| Compound | Space group | Functional | Volume [Å³ per atom] |
|---|---|---|---|
| ScCrF5 | C2/m, #12 | r2SCAN+U | 14.7 |
| TaC2O6 | P1 | r2SCAN+rVV10 | 14.3 |
| TiGeMoS4 | P-1 | r2SCAN+rVV10 | 20.1 |
| CuTiTeO5 | P-1 | r2SCAN+rVV10 | 12.0 |